{"compound": "tetragonal HgNiSi2Y", "space_group": "I-4m2", "method": "optB86b-vdW", "density of states within about 0.2 eV of the Fermi energy [states/eV per atom]": 0.249}
{"compound": "Hf3ON", "space_group": "R3m", "system": "on the lattice of Hf3CN", "method": "DFT-PBEsol", "density of states within about 0.2 eV of the Fermi energy [states/eV per atom]": 0.386, "ħω_p (directional average) [eV]": 4.774, "intraband plasma energy for polarisation parallel to the basal plane [eV]": 3.874, "c-axis unscreened plasma energy [eV]": 6.192, "directionally averaged resistivity–mean free path product [10⁻¹⁶ Ω m²]": 13.23, "basal-plane ρλ [10⁻¹⁶ Ω m²]": 19.20}
{"compound": "Y3GaSe2", "space_group": "Immm", "system": "+2% biaxial strain in the (001) plane", "method": "optB88-vdW", "density of states within about 0.2 eV of the Fermi energy [states/eV per atom]": 0.267}
{"compound": "hexagonal ordered Mo0.5W0.5N", "space_group": "P-6m2", "method": "PET-OMAD-S (machine-learned potential)", "formation enthalpy [eV per atom]": -0.22}
{"compound": "Cu3Ge", "space_group": "Pm-3m", "method": "optB88-vdW", "calculated bandgap [eV]": 0.00}
{"compound": "hexagonal Cd5Zn", "space_group": "P-6m2", "method": "DFT-PBEsol", "lowest zone-center optical phonon frequency (negative if imaginary) [1/cm]": 26.89}
{"compound": "hexagonal NiSn", "space_group": "P63/mmc", "system": "ε = +1.5% along [0001], all other strain components zero", "method": "DFT-HSE06", "calculated bandgap [eV]": 0.00}
{"compound": "monoclinic Mo2ReSSe5", "space_group": "Cm", "system": "biaxial ε∥ = -2.4%, (001) plane", "method": "mBEEF", "density of states within about 0.2 eV of the Fermi energy [states/eV per atom]": 0.432}
{"compound": "W3S8O", "space_group": "Cmmm", "system": "at 2 GPa", "method": "DFT-PBEsol", "density of states within about 0.4 eV of the Fermi energy [states/eV per atom]": 0.510}
{"compound": "tetragonal InSc8ZnZr2", "space_group": "I4/mmm", "method": "MS-PBEl", "remark": "doubtful: it includes the strain energy of another functional's geometry", "formation enthalpy [eV per atom]": -0.12}
{"compound": "Ba3As5PN8O6", "space_group": "P1", "method": "DFT-PBEsol", "remark": "doubtful: the cell isn't fully relaxed", "static relative permittivity": 13.6}
{"compound": "hexagonal PtRh5", "space_group": "P-62m", "method": "DFT-r2SCAN", "intrinsic resistivity at 300 K [uOhm cm]": 14.0}
{"compound": "trigonal Cd3Mg3Se2Te4", "space_group": "P3m1", "system": "biaxial ε∥ = -0.5%, (0001) plane", "method": "MACE-MPA-0 (machine-learned potential)", "volume [Å3/atom]": 33.0}
{"compound": "orthorhombic Al3BP3Sb", "space_group": "Amm2", "method": "PBEsol+D3(BJ)", "hole conductivity effective mass (directional harmonic mean) [mₑ]": 0.287}
{"compound": "tetragonal CdPRb", "space_group": "P4/nmm", "method": "DFT-PBEsol", "Debye temperature (elastic) [K]": 212.3}
{"compound": "trigonal Al3BiIn3P5", "space_group": "P3m1", "method": "DFT-r2SCAN", "mass per unit volume [g/cm³]": 4.437, "mean NN distance [Å]": 2.477, "a-axis length [Å]": 4.082, "length of lattice vector c [Å]": 20.47, "mean bond length between the Bi site and its 4 nearest neighbours [Å]": 2.776}